Compound & Case & Functional & C–Ta–N valence angle [°] & Cl-Ta-Cl bond angle (min.) [°] & Widest Cl–Ta–Cl angle [°] & Smallest Cl–Ta–N bond angle [°] & Maximum Cl-Ta-N angle [°] \\
\hline
gaseous TaCl4(dmp)⁻ & doublet, anion of: tetrachloro(3-dimethylaminopropyl)tantalum & ωB97X-D3(BJ) & 76 & 90 & 177 & 81 & 171 \\